Computed values

Crystal	Symmetry	experiment	Method	Bulk modulus [GPa]
MgTeO3	Pbca	-	r2SCAN+rVV10	61
MnIr4Ga	P-3m1	-	r2SCAN	274
Nb4Mn5Ge3	C2/m, No. 12	-	r2SCAN	137
RbF	Cmcm, No. 63	RbF (NaCl structure, Fm-3m): bulk modulus = 26.2 GPa (298 K, adiabatic)	r2SCAN	34